DFT results

Crystal  Space group  System  Method  Result
ordered SrRu2GeAs0.5P0.5  Amm2, No. 38  (100) plane strained biaxially by +2%  DFT-HSE06  calculated bandgap energy 0.00 eV
HfZr2O  Cmmm  -  DFT-r2SCAN  volume 17.5 Å3/atom
HfTiZnCu  P4mm  on the lattice of HfTiAuCu  DFT-r2SCAN  DOS within ~0.2 eV of EF 0.354 states/eV per atom; average Fermi velocity 4.791 10⁵ m/s; Drude ħω_p (rms average over x, y and z) 3.704 eV; basal-plane Drude plasma energy ħω_p 4.327 eV; ωp ∥ c 1.930 eV; ⟨ρλ⟩ (orientational average) 18.97 10⁻¹⁶ Ω m²
Ag2BC2  I4/mmm, No. 139  -  PET-OMat-S (machine-learned potential)  lowest ω_opt(Γ) (< 0 if imaginary) 44.07 cm⁻¹